N occupying the oxygen site in a-InGaZnO<sub>4</sub> cooled from the melt at 3 K/ps, original local environment of the O site: 1 Ga at 1.85 Å, 2 Zn at 1.97 and 2.14 Å, 1 In at 2.21 Å by HISS (remark: a learned potential made the glass; not checked against measurements, and a related check on crystals missed; a single hole may be bound too weakly; one site in one model) => (0/1−) defect level below the bottom of the conduction band 1.27 eV, (0/1−) defect level above the top of the valence band 2.19 eV